Simulation summary

[DD-PBE0 on HSE06 geometries] bixbyite In₂O₃, point defect N_{O}, charge +3, spin 1, about C1 symmetry, nucleus: In with 5 O at 2.09 to 2.17 Å, 2.58 Å from the atom with the most spin: quadrupole coupling eQVzz/h of ¹¹⁵In = 210 MHz, net spin on the atom (in its Voronoi cell) = 0.013 electrons